First-principles data

α-cristobalite SiO2(101) with 2.4 OSiMe3 and 2.4 OH per nm², C atom (in a molecule with no bond to the surface; bonded to 3 H and N; one of 4 alike) of intact adsorbed W(NtBu)2(NMe2)2, coverage 0.61 per nm² by r2SCAN ΔSCF on r2SCAN+rVV10 geometries (remark: not checked against measurements; one of several forms of this termination) → C 1s core-electron binding-energy shift compared with C bonded to 3 H and N in isolated gas-phase W(NtBu)2(NMe2)2 -0.91 eV, initial-state part of the C 1s shift (relative to C bonded to 3 H and N in gaseous W(NtBu)2(NMe2)2) -0.12 eV, final-state (screening) part of the C 1s shift (relative to C bonded to 3 H and N in gaseous W(NtBu)2(NMe2)2) -0.79 eV
fluorine-terminated m-HfO2(001) with a bridging F density of 7.6 nm⁻², C atom (bonded to 3 H and C) of intact adsorbed EtSH, areal coverage of 0.95 per square nanometer by HSE06 ΔSCF on r2SCAN+rVV10 geometries (remark: not checked against measurements; one of several forms of this termination; the surface is metastable, as it has a lower form) → C 1s ΔBE vs. C bonded to 3 H and C in EtSH gas -0.15 eV